With rVV10, we obtain for a sheet of ErHCl (two layers, turned 180°, Cl over Cl) a total magnetic moment per atom of 0.88 μB/atom.